First-principles data

Formula, Space group, Functional, Result
Rb₃Sm₃ZrSe₈, "R3̄m, no. 166", r²SCAN+rVV10, electron mass m* in the basal (ab) plane 0.53 mₑ; m_e*[001] 1.8 mₑ
SrPaS3, Pnma, DFT (r2SCAN), m_e*[010] 5.2 mₑ; electron effective mass along [100] 19 mₑ